First-principles data

* monoclinic hafnia [P2_1/c, monoclinic], F_i-Al_Hf associate: DFT-HSE06 (remark: Al_Hf–F_i can rearrange into a lower defect; F_i can rearrange into a lower defect) binding energy (Al_Hf^{1-} + F_i^{1-} -> (Al_Hf-F_i)^{2-}, positive if bound) 0.08 eV
* monoclinic zirconium dioxide [P2_1/c, monoclinic], Ti_Zr-Ca_Zr associate: DFT-HSE06 binding energy (Fermi level in the middle of the gap, positive if bound) 0.35 eV, binding energy (Fermi level at the conduction band minimum, positive if bound) -0.35 eV
* corundum (aluminum oxide), V_Al-Ca_Al associate: DFT-HSE06 (remark: Ca_Al–v_Al(-1) can rearrange into a lower defect; Ca_Al–v_Al can rearrange into a lower defect; v_Al can rearrange into a lower defect) binding energy (Ca_Al^{1-} + V_Al^{0} -> (Ca_Al-V_Al)^{1-}, positive if bound) 1.00 eV
* wurtzite AlN [P63mc], B on Al's site next to O on N's site: DFT-r2SCAN binding energy (B_Al^{0} + O_N^{1+} -> (B_Al-O_N)^{1+}, positive if bound) 0.88 eV, binding energy (B_Al^{0} + O_N^{0} -> (B_Al-O_N)^{0}, positive if bound) 1.46 eV, binding energy (B_Al^{0} + O_N^{1-} -> (B_Al-O_N)^{1-}, positive if bound) 1.43 eV
* beta-Ga2O3 [C2/m], Fe on Ga's site next to Zr on Ga's site: DFT-HSE06 binding energy (Fermi level at the host's own trapped hole's level, positive if bound) -0.35 eV, binding energy (Fermi level in the middle of the gap, positive if bound) 0.05 eV, binding energy (Fermi level at the conduction band minimum, positive if bound) 0.64 eV, binding energy (neutral pair from neutral constituents, positive if bound) 1.03 eV
* alpha-quartz silica, O_i-O_i associate: DFT-HSE06 binding energy (Fermi level at the valence band maximum, positive if bound) 0.57 eV, binding energy (Fermi level in the middle of the gap, positive if bound) 1.98 eV, binding energy (neutral pair from neutral constituents, positive if bound) 1.98 eV
* magnesium oxide, H_i-B_Mg associate: DFT-HSE06 (remark: some electrons of B_Mg(-2) may be the host's own) binding energy (Fermi level at the conduction band minimum, positive if bound) 3.01 eV
* monoclinic ordered Hf0.5Zr0.5O2 [Pc, monoclinic], Ta_Hf-Al_Zr associate, compositionally ordered alloy: DFT-r2SCAN (remark: some electrons of Al_Zr–Ta_Hf(-4) may be the host's own; some electrons of Ta_Hf(-3) may be the host's own) binding energy (Al_Zr^{1-} + Ta_Hf^{3-} -> (Al_Zr-Ta_Hf)^{4-}, positive if bound) -0.16 eV
* beta-silicon nitride, O_N-O_N associate: DFT-HSE06 (remark: some electrons of O_N–O_N(-3) may be the host's own; the host may rearrange around O_N(-1)) binding energy (O_N^{1-} + O_N^{1-} + e⁻ -> (O_N-O_N)^{3-}, positive if bound) 0.92 eV
* β-silicon carbide, B_C-Al_Si associate: DFT-HSE06 binding energy (Al_Si^{1-} + B_C^{0} -> (Al_Si-B_C)^{1-}, positive if bound) 0.33 eV, binding energy (Al_Si^{1-} + B_C^{1-} -> (Al_Si-B_C)^{2-}, positive if bound) -1.03 eV
* h-boron nitride, N_B-C_B associate: PBE0 (remark: the host may rearrange around N_B(-1)) binding energy (C_B^{0} + N_B^{1-} -> (C_B-N_B)^{1-}, positive if bound) 1.32 eV
* wurtzite GaN [P63mc], Ge on Ga's site next to Zn on Ga's site: DFT-HSE06 binding energy (Ge_Ga^{1+} + Zn_Ga^{1-} -> (Ge_Ga-Zn_Ga)^{0}, positive if bound) 0.52 eV
* anatase titanium dioxide, Mg_Ti-Al_Ti associate: DFT-HSE06 binding energy (Fermi level in the middle of the gap, positive if bound) -0.14 eV, binding energy (Fermi level at the conduction band minimum, positive if bound) -0.14 eV